Task: estimate the DFT (r2SCAN) result for NiLuSi3 (space group Cmmm).
Answer: volume 15.6 Å³/atom

Task: estimate the r2SCAN+rVV10 result for CsSeCN (space group P4/nmm).
Answer: lowest Γ-point optical vibrational wavenumber 35 cm-1 and top of the phonon spectrum at Γ with the LO–TO correction applied 2109 cm-1